First-principles data

- K2NaInP2 in Ibam, electrons: HSE06 + SOC S (600 K, doping 1e+18 cm⁻³) -376 μV/K, S (600 K, doping 1e+19 cm⁻³) -192 μV/K, S (600 K, doping 1e+20 cm⁻³) -90 μV/K